According to vdW-DF-cx, a two-dimensional structure of ordered W₀.₅Mo₀.₅Se₂ has a theoretical E_gap of 1.62 eV.
According to TPSS, germanium replacing aluminum (GeAl) in fluorite-type Al₂Cu (dopant: Ge, 12.5%) (remark: doubtful) has a D(E) averaged from about 0.4 eV below to about 0.4 eV above EF of 0.296 states/eV per atom.